silicon (100)-(2×1) with a single hydrogen on each dimer atom, after 0.8 H per nm² are replaced by iodine, reaction H(surface) + HI(g) → I(surface) + H2(g), 1.18 nm² slab cell by r2SCAN+rVV10 (remark: this method missed its lab check on metals) => avg. reaction energy, zero to current coverage -0.96 eV
F-substituted β-Si3N4(0001) (rearranged, initially clean, 4.0 N replaced per nm², 3 F per replaced N), reaction N(surface) + 3 HF(g) → 3 F(surface) + NH3(g), 1.50 nm² slab cell by RPBE//r2SCAN+rVV10 (remark: not checked against measurements; a rebuilt layer, which a real surface needn't reach; its edge-sharing tetrahedra may be unusually reactive) => avg. reaction energy, zero to current coverage -5.40 eV, mean energy of reaction for raising the coverage from 2.7 per nm² to this value -3.36 eV
hydroxylated m-HfO2(-111) (2.3 terminal and 2.3 bridging OH nm⁻²) after exchange of 0.8 OH nm⁻² for Cl, reaction OH(surface) + HCl(g) → Cl(surface) + H2O(g), 1.31 nm² slab cell by HSE06//r2SCAN+rVV10 (remark: not checked against measurements) => avg. reaction energy, zero to current coverage -0.41 eV
initially unpassivated copper (110) surface with nitrogen adsorbed to an areal density of 8.4 atoms/nm², reaction NH3(g) → N(surface) + 3/2 H2(g), 0.72 nm² slab cell by RPBE//r2SCAN+rVV10 (remark: r2SCAN+rVV10 missed its lab check; a rebuilt layer, which a real surface needn't reach) => avg. reaction energy, zero to current coverage 1.88 eV
initially unpassivated molybdenum (100) surface with fluorine adsorbed to an areal density of 5.1 atoms/nm², reaction 1/2 F2(g) → F(surface), 0.79 nm² slab cell by RPBE//r2SCAN+rVV10 (remark: r2SCAN+rVV10 missed its lab check; r2SCAN+rVV10's magnetism here may be an artefact) => avg. reaction energy, zero to current coverage -4.00 eV, mean energy of reaction for raising the coverage from 2.5 per nm² to this value -4.00 eV
initially clean anatase TiO2(101) after substitution of 2.6 O atoms per nm², each by 2 Br, reaction O(surface) + Br2(g) → 2 Br(surface) + 1/2 O2(g), 1.16 nm² slab cell by r2SCAN+rVV10 (remark: not checked against measurements) => avg. reaction energy, zero to current coverage 0.31 eV
AlN(10-10), with one F on each top Al and one H on each top N, after adsorbing 4.3 HF per nm², reaction HF(g) → HF(surface, split or whole), 0.93 nm² slab cell by HSE06//r2SCAN+rVV10 (remark: not checked against measurements; a rebuilt layer, which a real surface needn't reach) => avg. reaction energy, zero to current coverage -0.94 eV, mean energy of reaction for raising the coverage from 2.2 per nm² to this value -1.03 eV
H/Ge(100), coverage 4.7 H nm⁻², adsorbed on the clean p(2×2) buckled-dimer reconstruction, reaction 1/2 H2(g) → H(surface), 1.28 nm² slab cell by RPA@PBEsol//r2SCAN+rVV10 (remark: r2SCAN+rVV10 missed its lab check on metals) => avg. reaction energy, zero to current coverage -0.54 eV
initially unpassivated iridium (111) surface with fluorine adsorbed to an areal density of 11.8 atoms/nm², reaction HF(g) → F(surface) + 1/2 H2(g), 0.76 nm² slab cell by RPBE//r2SCAN+rVV10 (remark: r2SCAN+rVV10 missed its lab check) => avg. reaction energy, zero to current coverage 0.65 eV
initially unpassivated aluminum (111) surface with oxygen adsorbed to an areal density of 10.9 atoms/nm², reaction 1/2 O2(g) → O(surface), 0.83 nm² slab cell by rev-vdW-DF2//r2SCAN+rVV10 (remark: r2SCAN+rVV10 missed its lab check) => avg. reaction energy, zero to current coverage -4.76 eV, mean energy of reaction for raising the coverage from 7.3 per nm² to this value -4.93 eV
initially bare amorphous InGaZnO4 slab with 6.0 O/nm² removed and 2 Cl added in place of each, reaction O(surface) + Cl2(g) → 2 Cl(surface) + 1/2 O2(g), 1.16 nm² slab cell by RPBE//r2SCAN+rVV10 (remark: not checked against measurements; a rebuilt layer, which a real surface needn't reach; one patch of a glass that a learned potential made) => avg. reaction energy, zero to current coverage -0.96 eV
Si0.5Ge0.5(100)-(2×1), with one H on each dimer atom, after replacing 0.8 H per nm² by Br, reaction H(surface) + 1/2 Br2(g) → Br(surface) + 1/2 H2(g), 1.23 nm² cell by HSE06//r2SCAN+rVV10 (remark: r2SCAN+rVV10 missed its lab check on metals; one random arrangement of the alloy) => avg. reaction energy, zero to current coverage -1.27 eV